Calculated properties

Within r2SCAN, Li₁₁ZrAs₅ in Cm is found to have a density ρ of 3.04 g/cm^3, a decomposition energy ΔEd (compound minus competing phases) of 28 meV/atom and a cohesive energy per atom of 3.06 eV per atom.
Within HSEsol, orthorhombic copper cadmium germanium sulfide is found to have a total magnetic moment per atom of 0.00 μ_B/atom.
chalcopyrite silver aluminium sulfide (temperature: 600, bands: hse06, carriers: holes, doping: 19) was studied in AMSET without the carriers' screening of phonons (r2SCAN's bands fitted to HSE06's, with spin-orbit coupling), where its S (AMSET, p = 10¹⁹ cm⁻³, T = 600 K) equals 604 uV/K, its AMSET power factor S²σ at optimal hole doping at 600 K equals 9.5 μW/(cm K²), its (S²σ)_max for hole doping along the highest-PF axis (AMSET, T = 600 K) equals 11.9 μW/(cm K²), its AMSET p-type PF_best/PF_worst at 600 K and the optimal doping for the best axis equals 2.5 and its maximum p-type thermoelectric figure of merit at 600 K (assumed κL) equals 0.50.
Within phonons alone in r2SCAN, at 300 K, α-Zr in P63/mmc is found to have an electron λ_mfp (300 K, r2SCAN, any SOC correction applied) of 3.9 nm and a resistivity due to phonon scattering at 300 K, calculated with the r2SCAN functional and any correction for spin-orbit interaction of 42.15 μΩ cm.